Calculated properties

crystal & system & method & remark & result \\
\hline
CN adsorbed on the Ru(0001) surface precovered with 5.9 × 10^14 N atoms/cm² & A = 1.02 nm² & optB88-vdW//rev-vdW-DF2 & the same calculation in rev-vdW-DF2 missed its lab check on clean surfaces & formation energy (against CH4(g), NH3(g) and H2(g)) 2.33 eV; change in adsorption energy from the clean surface (positive if weaker) 0.66 eV \\
cyclo[C(CC)CCHCHCHCH]* on Mo(111) & - & optB88-vdW//rev-vdW-DF2 & the same calculation in rev-vdW-DF2 missed its lab check & formation energy (against CH4(g) and H2(g)) 7.17 eV \\